Calculated properties

Interstitial C next to interstitial N in 4H-SiC (P63mc) (4H polytype, charge 0, spin 1/2, about C1 symmetry, nucleus: C with 2 C at 1.43 to 1.50 Å and 1 Si at 1.72 Å, part of the defect and with the most spin) was studied in HSE06 hybrid DFT (remark: this charge is never the stable one), where its isotropic ¹³C hyperfine coupling a equals 55.5 MHz, its axial ¹³C hyperfine coupling b (A∥ = a + 2b) equals 50.6 MHz, its net spin on the atom (in its Voronoi cell) equals 0.505 electrons, its net s spin on the atom (in its PAW sphere) equals 0.017 electrons and its net p spin on the atom (in its PAW sphere) equals 0.275 electrons.